DFT results

Ga₃PSb₂ in Imm2 by SevenNet-l3i5 (machine-learned potential) (remark: without LO-TO splitting) -> ω_max(Γ) 311 cm-1